Relaxed structures from a DFT study of C on N's site next to C on N's site in AlN (P63mc)

They can include metastable forms, forms that only their symmetry keeps from distorting, and reference structures, such as a clean host or a free molecule. Many lattices were held, and may come from another functional. Learned potentials proposed many of the starting structures, and made any amorphous part.

A supercell with the defect (80 Al, 2 C and 78 N atoms), relaxed in r2SCAN:
160
Lattice="-12.4285 0 0 6.2142 -5.3817 9.9579 -1.5536 13.4542 0" pbc="T T T"
Al -9.262 1.802 0.033
Al -6.191 1.803 0.004
Al -12.32 1.855 0.004
Al -10.837 4.522 0.027
Al -7.753 4.492 0.004
Al -1.549 4.512 0.013
Al -9.307 7.188 0.007
Al -6.212 7.188 0.006
Al -3.11 7.186 0
Al -10.866 9.863 0.005
Al -7.761 9.875 0.007
Al -4.661 9.868 0.003
Al -12.402 12.548 0.016
Al -9.3 12.559 0.008
N -10.868 -0.902 1.91
N -7.753 -0.899 1.912
N -4.658 -0.899 1.901
N -1.546 -0.884 1.852
N -9.287 1.801 1.926
N -6.193 1.795 1.902
N -3.084 1.796 1.851
N 0.036 1.81 1.91
N -10.852 4.492 1.918
N -7.753 4.487 1.903
N -4.655 4.49 1.897
N -1.554 4.493 1.908
N -9.317 7.176 1.91
N -6.212 7.187 1.909
N -3.113 7.181 1.9
N -0.005 7.173 1.895
N -10.88 9.864 1.908
N -7.775 9.866 1.913
N -4.672 9.87 1.906
N -1.567 9.868 1.893
Al -10.853 0.901 2.489
Al -7.743 0.896 2.503
Al -4.638 0.897 2.477
Al -1.528 0.908 2.456
Al -9.305 3.593 2.503
Al -6.202 3.588 2.492
Al -3.1 3.588 2.479
Al 0.01 3.599 2.486
Al -10.881 6.28 2.486
Al -7.759 6.277 2.49
Al -4.661 6.281 2.494
Al -1.561 6.283 2.491
Al -9.33 8.967 2.491
Al -6.225 8.976 2.509
Al -3.119 8.972 2.491
Al -0.018 8.966 2.476
Al -10.868 11.664 2.49
Al -7.761 11.654 2.507
Al -4.652 11.67 2.48
Al -1.553 11.665 2.478
N -9.327 -1.785 4.384
N -6.224 -1.823 4.428
N -3.113 -1.796 4.386
N -0.013 -1.792 4.379
N -7.757 0.892 4.399
N -4.654 0.888 4.382
N -1.554 0.892 4.367
N 1.558 0.899 4.389
N -9.319 3.588 4.398
N -6.209 3.582 4.391
N -3.11 3.577 4.38
N -0.008 3.585 4.386
N -7.763 6.268 4.386
N -4.668 6.276 4.393
N -1.57 6.276 4.39
N 1.523 6.262 4.373
N -9.368 8.945 4.398
N -6.253 8.972 4.43
N -3.136 8.968 4.389
N -0.043 8.96 4.366
Al -9.343 7.124 4.936
Al 1.493 9.874 4.932
Al -7.774 -0.897 5
Al -4.664 -0.904 4.995
Al -1.563 -0.895 4.978
Al 1.542 -0.892 4.973
Al -9.317 1.791 4.98
Al -6.204 1.789 4.983
Al -3.102 1.786 4.975
Al -0.003 1.79 4.969
Al -7.763 4.474 4.983
Al -4.658 4.479 4.979
Al -1.559 4.479 4.974
Al 1.543 4.471 4.974
Al -6.219 7.166 5
Al -3.119 7.175 4.984
Al -0.019 7.17 4.97
Al -7.835 9.83 5.009
Al -4.682 9.868 4.997
Al -1.583 9.868 4.971
N 2.995 -3.576 6.81
N -9.366 7.072 6.814
N -3.114 -3.596 6.893
N -0.036 -3.584 6.869
N -7.787 -0.869 6.891
N -4.665 -0.889 6.892
N -1.568 -0.9 6.879
N 1.536 -0.892 6.87
N -6.21 1.791 6.883
N -3.103 1.791 6.875
N -0.011 1.785 6.872
N 3.099 1.797 6.878
N -7.766 4.469 6.877
N -4.654 4.47 6.879
N -1.559 4.479 6.876
N 1.534 4.455 6.873
N -6.197 7.142 6.894
N -3.111 7.171 6.885
N -0.015 7.168 6.872
C -6.287 -3.63 7.134
Al 2.91 8.857 7.285
Al -3.12 -1.801 7.483
Al -0.011 -1.792 7.464
Al 3.095 -1.787 7.45
Al -7.778 0.915 7.473
Al -4.654 0.904 7.475
Al -1.557 0.891 7.471
Al 1.546 0.899 7.464
Al -6.211 3.583 7.471
Al -3.104 3.58 7.471
Al -0.013 3.572 7.467
Al 3.101 3.585 7.465
Al 1.52 6.234 7.457
Al -7.767 6.267 7.455
Al -4.651 6.256 7.479
Al -1.561 6.27 7.47
Al -3.116 8.965 7.477
Al -0.055 8.965 7.455
Al -6.236 -1.729 7.55
Al -6.174 8.917 7.554
C 4.779 -4.418 9.223
N 3.1 -1.734 9.347
N -7.72 6.245 9.35
N -4.562 -4.496 9.441
N -1.517 -4.485 9.376
N 1.568 -4.472 9.354
N -3.089 -1.788 9.383
N 0.008 -1.787 9.366
N -6.177 -1.706 9.437
N -4.64 0.921 9.374
N -1.546 0.904 9.374
N 1.548 0.916 9.367
N 4.66 0.92 9.371
N -6.202 3.585 9.371
N -3.095 3.594 9.374
N -0.001 3.594 9.37
N 3.105 3.594 9.366
N -4.634 6.271 9.38
N -1.535 6.283 9.371
N 1.566 6.275 9.356
Al 3.12 -3.518 9.887
Al 3.169 7.148 9.888
Al 1.55 -0.872 9.954
Al -6.207 1.796 9.956
Al 4.669 4.471 9.952
Al 0.021 7.186 9.954
